Computed values

According to r2SCAN+U, HfNiNa2O4 (P2/c, no. 13) has a shear modulus μ of 71 GPa and a Young's modulus of elasticity of 177 GPa.